Calculated properties

amorphous SiO2 terminated with free OH groups at 1.4 per nm², etch step (*O)3Si(OH) + HCl(g) → (*O)2SiCl(OH) + *OH (HCl breaking the Si-O back bond), reaction site: Si, initial bonds to O: 1.62, 1.63, 1.65 and 1.66 Å, bond broken: 1.66 Å, cell area: 1.45 nm² | HSE06-D3(BJ)//r2SCAN+rVV10 (remark: r2SCAN+rVV10 missed its lab check on barriers; one patch of a glass that a learned potential made; one site of one small amorphous model; the surface is metastable, as it has a lower form) | intrinsic activation barrier (referenced to the adsorbed reactants) 0.84 eV | energy of the transition state with respect to the infinitely separated reactants 0.45 eV | reverse barrier 1.92 eV